First-principles data

[mBEEF] Rb2MgCl2I2 in #139, (100) surface plane, 12.7 Å slab (remark: doubtful: it includes the strain energy of another functional's geometry): surface energy per unit area = 0.20 J m⁻²
[r2SCAN+rVV10] ilmenite-type ZnSnO3 in R-3, Ta substituting for Zn, 1 in 8: substitutional energy = -0.56 eV
[DFT (PBEsol)] URuB4 in #65, Va_U[0], 24-atom supercell, referenced to the pure elements: formation energy E_f = 4.26 eV
[DFT (r2SCAN)] Ca2ZnNAs in #123: formation energy = -0.96 eV/atom
[DFT (r2SCAN)] VRh8, (100)-oriented film, ~8 Å thick ({110} of the parent cubic lattice): theoretical band-gap energy = 0.00 eV
[hybrid DFT (HSE06)] Hf3Ti3CuTe2 in #189: theoretical band-gap energy = 0.00 eV
[DFT (r2SCAN)] HfZrC2 in P3m1: electronic DOS in a window of about ±0.4 eV centered on the Fermi energy = 0.131 states/eV per atom
[DFT (LDA)] Cu3Ge in P63/mmc, neutral N interstitial, 24-atom cell, Cu-rich (remark: doubtful: it includes the strain energy of another functional's geometry): formation energy E_f = 1.63 eV
[DFT (r2SCAN)] CdGa2O4 in #111, H_i[0], 28-site supercell: greatest distance moved by any host atom = 0.191 angstrom
[DFT (PBEsol)] FrNa2SbS4 in #121, (100) surface plane, 3.7 Å slab: conduction band minimum below the vacuum level = 3.41 eV
[DD-RSH-CAM] AsNF2 in #36: theoretical band-gap energy = 7.72 eV
[PET-OMat-S (machine-learned potential)] TiNi4Al5 in #123, Co_Ni (site 2 of 2), on 1 of 16 sublattice sites: substitutional energy = 0.21 eV
[hybrid DFT (HSE06)] Sr2In3Bi2 in #12, (110) surface plane, 4.7 Å slab: work function φ = 3.16 eV
[DFT (LDA)] Cd7Se6Te in R3m, neutral Cd vacancy (site 5 of 7), 42-atom cell, from the pure elements: formation energy E_f = 3.18 eV
[rVV10] Sn2BiSb3Te8 in #160: formation energy = -0.19 eV/atom
[optB86b-vdW] Sn3O4 in P21/c, Lu substituting for Sn (3-fold site), 1 in 12 (remark: doubtful: it includes the strain energy of another functional's geometry): substitutional energy = -2.17 eV
[PET-OMat-S (machine-learned potential)] Cd2Zn2S3Te in #160, (11-20) surface plane, 6.1 Å slab: surface energy per unit area = 0.21 J m⁻²
[r2SCAN+rVV10] Hf4CoBi2 in I4/mcm, (101) surface, 11.5 Å film: electronic DOS in a window of about ±0.2 eV centered on the Fermi energy = 0.757 states/eV per atom
[DFT (PBEsol)] ZnCdV2O7 in C2: formation energy = -2.03 eV/atom
[DFT (r2SCAN)] MoNiSi in #62, (010) surface plane, 9.0 Å slab: electronic DOS in a window of about ±0.2 eV centered on the Fermi energy = 0.570 states/eV per atom
[v2-sregTM] Sr2AgCu3Sb4 in P-4m2: electronic DOS in a window of about ±0.4 eV centered on the Fermi energy = 0.305 states/eV per atom
[r2SCAN+rVV10] MoFe4Pt in #216 (remark: doubtful): electronic DOS in a window of about ±0.4 eV centered on the Fermi energy = 0.665 states/eV per atom, spin polarization near the Fermi level = -24.93 %, maximum local spin moment = 2.577 μB
[hybrid DFT (HSE06)] HfNi4Al3 in #166, Cd_Al (8-fold site), on 1 of 12 sublattice sites: electronic DOS in a window of about ±0.4 eV centered on the Fermi energy = 0.350 states/eV per atom
[rSCAN] ordered Ge0.5Si3.5C in #8: electronic DOS in a window of about ±0.4 eV centered on the Fermi energy = 0.073 states/eV per atom